DFT results

Si4SnGe3 (space group No. 215) / PET-OMat-S (machine-learned potential) / speed of sound (shear waves, polycrystal) 3.393 km s⁻¹ / Debye characteristic temperature from elastic data 390.7 K
L1₀-ordered AgAu(110) surface, d_slab = 10.3 Å / DFT (PBEsol) / density of electronic states g(E) within roughly 0.2 eV on either side of the Fermi level 0.277 states/eV per atom
AlNb3C2 (space group No. 194), point defect Ga_{Al}, 16.7% Ga-doped / DFT (PBE) / density of electronic states g(E) within roughly 0.4 eV on either side of the Fermi level 0.295 states/eV per atom
2H-tin(IV) sulfide / optB86b-vdW / effective mass of electrons 0.38 m_0
hexagonal close-packed technetium(10-10) surface, d_slab = 9.4 Å / r²SCAN+rVV10 / electron work function 4.51 eV [experiment: Tc (P63/mmc): work function 4.58 eV (polycrystal)]
Mg4Ti2SiGeO12 (space group R3) / RPBE (remark: doubtful: it includes the strain energy of another functional's geometry) / mixing enthalpy with respect to R3 Mg2TiGeO6 and R3 Mg2TiSiO6 4.076 meV/atom
ZrTiSi2 (space group Pmn21), (100) surface, 9.2 Å film / DFT-LDA / electron work function 3.93 eV
ZnGeN2 (zinc germanium dinitride) (space group No. 156), (11-20)-oriented surface, d_slab = 4.8 Å / DFT (PBEsol) / ionization energy 5.64 eV